(0001) surface of GaN, three quarters of its topmost gallium atoms capped by OH and the remainder by H2O, after exchanging 5.7 OH per square nanometer for fluorine, reaction OH(surface) + HF(g) → F(surface) + H2O(g), 1.05 nm² slab cell / RPBE//r²SCAN+rVV10 (remark: not checked against measurements; the polar slab has an unscreened field; the starting surface has a lower form) / mean ΔE_rxn from zero up to this coverage: -0.37 eV / mean differential reaction energy over the coverage step from 2.9 per nm² to this coverage: -0.31 eV
initially bare Si0.5Ge0.5(100), with buckled dimers (p(2×2)), after adsorbing 0.8 HF per nm², reaction HF(g) → HF(surface, split or whole), 1.23 nm² slab cell / HSE06//r²SCAN+rVV10 (remark: r2SCAN+rVV10 missed its lab check on metals; one random arrangement of the alloy) / mean ΔE_rxn from zero up to this coverage: -2.43 eV
initially bare MgO(100) after substitution of 11.4 O per nm², each by 2 F, reaction O(surface) + 2 HF(g) → 2 F(surface) + H2O(g), 1.41 nm² slab cell / RPBE//r²SCAN+rVV10 (remark: not checked against measurements; a rebuilt layer, which a real surface needn't reach; the slab may be too thin) / mean ΔE_rxn from zero up to this coverage: -1.88 eV / mean differential reaction energy over the coverage step from 8.5 per nm² to this coverage: -1.47 eV
initially bare Mo(110), after adsorbing 4.8 S per nm², reaction S(g) → S(surface), 0.84 nm² cell / rev-vdW-DF2//r²SCAN+rVV10 (remark: r2SCAN+rVV10 missed its lab check) / mean ΔE_rxn from zero up to this coverage: -6.25 eV
restructured a-SiO2 with F after adsorption of 1.4 HF molecules per nm², reaction HF(g) → HF(surface, split or whole), 1.45 nm² slab cell / RPA@PBEsol//r²SCAN+rVV10 (remark: not checked against measurements; a rebuilt layer, which a real surface needn't reach; one patch of a glass that a learned potential made) / mean ΔE_rxn from zero up to this coverage: -0.82 eV
Cl adsorbed on clean Cu(100), coverage 11.8 nm⁻², reaction 1/2 Cl2(g) → Cl(surface), 1.01 nm² slab cell / rev-vdW-DF2//r²SCAN+rVV10 (remark: r2SCAN+rVV10 missed its lab check; a rebuilt layer, which a real surface needn't reach) / mean ΔE_rxn from zero up to this coverage: -1.59 eV / mean differential reaction energy over the coverage step from 7.9 per nm² to this coverage: -0.69 eV
initially bare Pt(111), after adsorbing 3.7 O per nm², reaction O(g) → O(surface), 0.80 nm² cell / rev-vdW-DF2//r²SCAN+rVV10 (remark: r2SCAN+rVV10 missed its lab check; r2SCAN+rVV10's magnetism here may be an artefact) / mean ΔE_rxn from zero up to this coverage: -4.36 eV
initially bare CoSi2(111), ending in a Si-Co-Si trilayer, after adsorbing 24.6 H per nm², reaction 1/2 H2(g) → H(surface), 1.10 nm² slab cell / RPBE//r²SCAN+rVV10 (remark: not checked against measurements; a rebuilt layer, which a real surface needn't reach) / mean ΔE_rxn from zero up to this coverage: 0.07 eV / mean differential reaction energy over the coverage step from 16.4 per nm² to this coverage: 0.45 eV
initially clean cubic TaN(100) after adsorption of 15.6 Cl atoms per nm², reaction HCl(g) → Cl(surface) + 1/2 H2(g), 0.77 nm² slab cell / RPBE//r²SCAN+rVV10 (remark: not checked against measurements; a rebuilt layer, which a real surface needn't reach; r2SCAN+rVV10's magnetism here may be an artefact; the slab may be too thin; the starting surface has a lower form) / mean ΔE_rxn from zero up to this coverage: -0.98 eV
I adsorbed on clean Ir(111), coverage 3.9 nm⁻², reaction 1/2 I2(g) → I(surface), 0.76 nm² slab cell / r²SCAN+rVV10 (remark: this method missed its lab check) / mean ΔE_rxn from zero up to this coverage: -2.17 eV / mean differential reaction energy over the coverage step from 1.3 per nm² to this coverage: -2.12 eV
restructured pre-fluorinated rutile TiO2(110) carrying terminal and bridge-bonded F, following adsorption of 0.9 HF molecules per nm², reaction HF(g) → HF(surface, split or whole), 1.15 nm² slab cell / rev-vdW-DF2//r²SCAN+rVV10 (remark: not checked against measurements; sensitive to the slab's thickness) / mean ΔE_rxn from zero up to this coverage: -0.83 eV
F-adsorbed Ge(100) (θ = 9.4 F/nm², clean starting surface: p(2×2), buckled dimers), reaction F(g) → F(surface), 1.28 nm² slab cell / RPBE//r²SCAN+rVV10 (remark: r2SCAN+rVV10 missed its lab check on metals; a rebuilt layer, which a real surface needn't reach) / mean ΔE_rxn from zero up to this coverage: -4.11 eV
initially bare TiN(100) after substitution of 1.4 N/nm² by O, reaction N(surface) + 1/2 O2(g) → O(surface) + 1/2 N2(g), 0.71 nm² slab cell / RPBE//r²SCAN+rVV10 (remark: not checked against measurements) / mean ΔE_rxn from zero up to this coverage: -2.09 eV
AlN(10-10), with one F on each top Al and one H on each top N, after replacing 4.3 N per nm² by 3 F each, reaction N(surface) + 3/2 F2(g) → 3 F(surface) + 1/2 N2(g), 0.93 nm² slab cell / RPBE//r²SCAN+rVV10 (remark: not checked against measurements; a rebuilt layer, which a real surface needn't reach) / mean ΔE_rxn from zero up to this coverage: -9.42 eV
silicon (111) surface, fully hydrogen-terminated with one H per top Si atom, after adsorbing 5.2 HF per nm², reaction HF(g) → HF(surface, split or whole), 1.15 nm² slab cell / RPBE//r²SCAN+rVV10 (remark: r2SCAN+rVV10 missed its lab check on metals; a rebuilt layer, which a real surface needn't reach) / mean ΔE_rxn from zero up to this coverage: -0.74 eV / mean differential reaction energy over the coverage step from 3.5 per nm² to this coverage: -0.63 eV
initially bare amorphous InGaZnO4, after adsorbing 7.7 HCl per nm², reaction HCl(g) → HCl(surface, split or whole), 1.16 nm² cell / rev-vdW-DF2//r²SCAN+rVV10 (remark: not checked against measurements; a rebuilt layer, which a real surface needn't reach; one patch of a glass that a learned potential made) / mean ΔE_rxn from zero up to this coverage: -1.55 eV / mean differential reaction energy over the coverage step from 6.0 per nm² to this coverage: -0.95 eV
initially bare HfO2(-111) (monoclinic phase) + 0.8 HBr/nm² adsorbed, reaction HBr(g) → HBr(surface, split or whole), 1.31 nm² slab cell / rev-vdW-DF2//r²SCAN+rVV10 (remark: not checked against measurements) / mean ΔE_rxn from zero up to this coverage: -1.98 eV
F adsorbed on clean Ru(0001), coverage 11.9 nm⁻², reaction HF(g) → F(surface) + 1/2 H2(g), 0.76 nm² slab cell / rev-vdW-DF2//r²SCAN+rVV10 (remark: r2SCAN+rVV10 missed its lab check) / mean ΔE_rxn from zero up to this coverage: -0.21 eV
N adsorbed on clean Al(111), coverage 7.3 nm⁻², reaction NH3(g) → N(surface) + 3/2 H2(g), 0.83 nm² slab cell / RPBE//r²SCAN+rVV10 (remark: r2SCAN+rVV10 missed its lab check; a rebuilt layer, which a real surface needn't reach) / mean ΔE_rxn from zero up to this coverage: -0.28 eV
Br adsorbed on clean Au(100), coverage 11.9 nm⁻², reaction HBr(g) → Br(surface) + 1/2 H2(g), 1.34 nm² slab cell / RPBE//r²SCAN+rVV10 (remark: r2SCAN+rVV10 missed its lab check; a rebuilt layer, which a real surface needn't reach) / mean ΔE_rxn from zero up to this coverage: 0.10 eV
4H-SiC(0001), with one H on each top Si atom, after adsorbing 1.0 HCl per nm², reaction HCl(g) → HCl(surface, split or whole), 0.98 nm² slab cell / r²SCAN+rVV10 (remark: this method missed its lab check on metals; a rebuilt layer, which a real surface needn't reach; on the hexagonally stacked one of this polytype's two terraces) / mean ΔE_rxn from zero up to this coverage: 0.36 eV
initially bare Ni(100), after adsorbing 25.0 H per nm², reaction H(g) → H(surface), 0.96 nm² cell / r²SCAN+rVV10 (remark: this method missed its lab check; a rebuilt layer, which a real surface needn't reach; its electronic state is in doubt) / mean ΔE_rxn from zero up to this coverage: -2.73 eV
S-covered NiAl(110) at a coverage of 8.7 S atoms/nm², starting from the clean surface, reaction S(g) → S(surface), 0.92 nm² slab cell / rev-vdW-DF2//r²SCAN+rVV10 (remark: r2SCAN+rVV10 missed its lab check; a rebuilt layer, which a real surface needn't reach) / mean ΔE_rxn from zero up to this coverage: -4.57 eV
initially bare β-Si3N4(10-10) surface at an adsorbed Cl coverage of 3.0 nm⁻², reaction Cl(g) → Cl(surface), 1.32 nm² slab cell / r²SCAN+rVV10 (remark: not checked against measurements; a rebuilt layer, which a real surface needn't reach) / mean ΔE_rxn from zero up to this coverage: -4.51 eV